Calculated properties

Crystal	Space group	System	Theory	Density of states within about 0.4 eV of the Fermi level [states/eV per atom]
In7Sn5	Pmm2	Al_{Sn} (next to 6 In and 6 Sn), 6.67% Al doping	DFT-HSE06	0.426
Ni5Cu3In4	P3m1	-	DFT-r2SCAN	0.533